Computed values

MnPt3Ni4 (P4/mmm), +0.5% biaxial strain in the (001) plane; r2SCAN meta-GGA (remark: not the ground state; doubtful); average volume per atom: 13.0 Å³/atom